First-principles data

Task: estimate the a mean-field microkinetic model on rev-vdW-DF2 (worse than guessing on published processes) result for thermal ALD of Ru on Ru(0001) from Ru(C2H5)Cp(CO)2, then O2, then H2 (doses: 10 Pa for 2 s then 100 Pa for 10 s then 100 Pa for 10 s, with 5 s purges) (remark: this model missed its lab check; the model has no sink for the precursor's carbon, so any that stays limits growth; rests on which adsorbates are assumed to crowd each other; the precursor may go on decomposing, so the real window may end far lower; the film may be impure).
Answer: lowest temperature of the ALD window (scanned from 50 to 400 °C) 225 °C

Q: What does a mean-field microkinetic model on r2SCAN+rVV10//rev-vdW-DF2 (worse than guessing on published processes) give for thermal atomic layer deposition of Rh on Rh(111) from RhCl3 and Si2H6, with RhCl3 dosed first (doses: 10 Pa for 2 s then 100 Pa for 10 s, with 5 s purges) (remark: this model missed its lab check; some by-products' volatility is assumed; the slab's lower magnetic state isn't used)?
A: The lowest temperature of the ALD window (scanned from 50 to 400 °C) is 350 °C and the highest temperature of the ALD window (scanned from 50 to 400 °C) is 400 °C.